Computed values

[r²SCAN+rVV10] amorphous SiO2 surface carrying 4.1 × 10¹⁴ OH/cm², band of the O-H stretch of weakly hydrogen-bonded OH bonded to Si (2 modes per cell) at the reacting site before the step O-H* + O-HfBr3* → (O)2HfBr2* + HBr (earlier: HfBr4 binds at O-H and loses Br as HBr), cell area 1.5 nm² (remark: such values missed their lab check in r2SCAN+rVV10; one small patch, and a learned potential made the glass; rough for a hydrogen-bonded group): Morse-estimated fundamental ν01 = 3504 cm^-1